Computed values

monoclinic hafnium dioxide, N_i defect, charge +2, C1 symmetry, atom: the defect's N, with 2 O and 4 Hf as neighbours by r2SCAN meta-GGA => on-site force constant (stiffest axis, with all other atoms held) 41.9 eV/Å², on-site force constant (middle axis, with all other atoms held) 29.2 eV/Å², on-site force constant (softest axis, with all other atoms held) 4.59 eV/Å²
elemental silicon-I, Cl_i-C_Si, charge +1, C1 symmetry, atom: the defect's C, with 4 Si as neighbours by r2SCAN meta-GGA => on-site force constant (stiffest axis, with all other atoms held) 16.5 eV/Å², on-site force constant (middle axis, with all other atoms held) 13.2 eV/Å², on-site force constant (softest axis, with all other atoms held) 12.6 eV/Å²
4H-carborundum, Si_C defect, 4H polytype, charge 0, C3v symmetry, atom: the defect's Si, with 4 Si as neighbours by r2SCAN meta-GGA => on-site force constant (stiffest axis, with all other atoms held) 28.8 eV/Å², on-site force constant (middle axis, with all other atoms held) 27.8 eV/Å², on-site force constant (softest axis, with all other atoms held) 27.7 eV/Å²
corundum (aluminium oxide), Mg_Al-C_Al, charge 0, C1 symmetry, atom: the defect's C, with 3 O as neighbours by r2SCAN meta-GGA => on-site force constant (stiffest axis, with all other atoms held) 73.5 eV/Å², on-site force constant (middle axis, with all other atoms held) 62.9 eV/Å², on-site force constant (softest axis, with all other atoms held) 22.9 eV/Å²
quartz (silicon(IV) oxide) (space group P3_221, No. 154), P_Si-C_Si, charge +1, C1 symmetry, atom: the defect's P, with 4 O as neighbours by r2SCAN meta-GGA => on-site force constant (stiffest axis, with all other atoms held) 89.3 eV/Å², on-site force constant (middle axis, with all other atoms held) 53.1 eV/Å², on-site force constant (softest axis, with all other atoms held) 52.0 eV/Å²
β-Si3N4 (space group P63/m), C on N's site next to a vacancy of N, charge +2, C1 but nearly Cs symmetry, atom: the defect's C, with 3 Si as neighbours by r2SCAN meta-GGA (remark: the structure may be metastable in r2SCAN) => on-site force constant (stiffest axis, with all other atoms held) 51.5 eV/Å², on-site force constant (middle axis, with all other atoms held) 37.9 eV/Å², on-site force constant (softest axis, with all other atoms held) 7.88 eV/Å²